According to HLE17, the BaI4 (010) surface [P-1] (15.7-Å-thick slab) has an ionization energy of 7.11 eV. At the PBEsol level, BiSnAu2 [P-6m2] shows a lowest optical phonon at the zone centre (negative if imaginary) of 56.01 cm⁻¹. At the PBEsol level, TaRuCoGa [F-43m] shows a formation energy of -0.39 eV per atom. At the HSE06 level, a neutral missing germanium atom (v_{Ge}) in La2MgGe2 [P4/mbm] (30-atom supercell, referenced to the pure elements) (remark: doubtful: it includes the strain energy of another functional's geometry) shows a formation energy of 2.46 eV. According to PBEsol, the AlMnSi (100) surface [P4/nmm] (9.5-Å-thick slab) has a surface energy of 2.02 J/m². According to HSE06, AuBa2Se [Cmcm] (remark: doubtful: it includes the strain energy of another functional's geometry) has a formation energy of -1.44 eV per atom. According to r²SCAN, a chlorine dopant on an oxygen site (Cl_{O}) (site 3 of 3) in InCuO3 [R3m] (1 of 21 replaced) has a density of states within about 0.4 eV of the Fermi level of 0.402 states/eV per atom. According to BEEF-vdW, the NbHf2Sc3N6 (010) surface [C2/m] (14.1-Å-thick slab) has a density of states within about 0.2 eV of the Fermi level of 0.443 states/eV per atom. At the optB88-vdW level, HfZrCN [P4mm] shows a density of states within about 0.4 eV of the Fermi level of 0.240 states/eV per atom. According to PBEsol, the PdBa2Ge (11-20) surface [R3m] (9.0-Å-thick slab) has a surface energy of 0.61 J/m². According to AM05, Pb substituting for In in Hf3InN [Cmcm] (1 in 6) has a density of states within about 0.4 eV of the Fermi level of 0.495 states/eV per atom. According to PET-OMAD-S (machine-learned potential), Sn2SiSe2S2 [Cm] has a bulk modulus of 25 GPa. According to PBEsol, Ir5MnV4 [P4/mmm] (remark: doubtful) has a largest spin moment on one atom of 1.035 μB. According to AM05, ZrGa2 [Cmmm] (remark: doubtful: it includes the strain energy of another functional's geometry) has a formation energy of -0.64 eV per atom. At the HSE06 level, Bi2PdCa6 [P-62m] shows a density of states within about 0.2 eV of the Fermi level of 0.508 states/eV per atom. At the HSE06 level, Ba substituting for K in KAcCl4 [P4/mmm] (1 in 4) shows a calculated widest gap near the Fermi level of 5.894 eV and a calculated gap between filled and empty levels of 0.000 eV.